Calculated properties

3R-InSe | LMBJ | calculated band gap 1.32 eV; vs experiment: band gap 1.25 eV (γ, single crystal, 298 K, PL peak energy, exfoliated multilayer flake about 20 nm thick, photoluminescence)
Ni7PtCoFe3 [Pmmm] | DFT (PBEsol) | lattice constant a 3.529 Å | lattice constant b 3.572 Å | lattice constant c 10.54 Å | density 10.40 g/cm³ | mean distance to the nearest neighbour 2.467 Å | shortest distance from Fe to its first shell of neighbours 2.455 Å
Ba4Sr6CoPd [Pmmm] | DFT (PBEsol) | density of states within about 0.4 eV of the Fermi level 1.292 states/eV per atom | spin polarisation near the Fermi level -17.73 % | largest spin moment on one atom 0.703 μB
NiGe [C2/m], +1.5% biaxial strain in the (001) plane, other dimensions held | BEEF-vdW | density of states within about 0.2 eV of the Fermi level 0.417 states/eV per atom
InGaTe2 [I4cm] | DFT-LDA (remark: doubtful: it includes the strain energy of another functional's geometry) | formation energy -0.26 eV per atom
Ir3PtZr2Si4 [P-4m2] | r2SCAN meta-GGA | volume 15.8 Å³ per atom
WF4 [I4/mmm] | HISS+SOC (remark: doubtful) | calculated band gap 1.35 eV
ordered V2In0.5Al0.5C [P-6m2] | SOGGA | volume 12.3 Å³ per atom
In2Cu4Au3 [C2/m], on the lattice of Au3Ag4In2 | DFT (PBEsol) | mean distance to the nearest neighbour 2.832 Å | mean distance from the Cu site to its 12 nearest neighbours 2.918 Å
ordered Ga0.75Al0.25P0.25As0.75 [P3m1] | GW (G0W0 from PBEsol) | calculated smallest direct gap 1.605 eV
Pt2U [Cmcm] | rVV10 (remark: doubtful: it includes the strain energy of another functional's geometry) | formation energy -0.72 eV per atom
K2CdH4 [I4/mmm], on the lattice of K2MgH4 | HSE06@PBE | calculated smallest direct gap 3.909 eV